InO3Sc in R32, #155
functional: PBEsol
direction-averaged optical dielectric constant: 4.768
isotropically averaged refractive index n(λ → ∞): 2.184
n_e − n_o: -0.083

AlN6Sc5 in P31m, #157, (10-10) surface plane, 5.4 Å film
functional: HSE06
E_vac − E_CBM: 1.78 eV

BiBrSe in Pnma, #62
functional: HSE06
computed band gap: 2.35 eV
experiment: optical gap = 1.5 eV (light polarised E parallel to c)

AsIn3P2 in Imm2, #44, (010) surface plane, 19.2 Å film
functional: MS2
VBM depth below vacuum: 5.19 eV

CoNi2Si6 in Immm, #71
functional: PBEsol
E_form: -0.53 eV atom⁻¹

MoSe3TaTe in P3m1, #156, Sb replacing Te (Sb_Te), 1 in 4
functional: PBE
remark: doubtful: it includes the strain energy of another functional's geometry
substitution energy E_sub: 0.66 eV

TiTaCN in R3m, S substituting for C, 1 in 7
functional: PBE
density of states within about 0.4 eV of the Fermi energy: 0.390 states/eV per atom

NiRuSi4 in P4/mmm, #123
functional: SevenNet-l3i5 (machine-learned potential)
remark: doubtful: it relaxed to a cell whose proportions differ from the given one's by over 8%
atomic volume: 14.2 Å^3/atom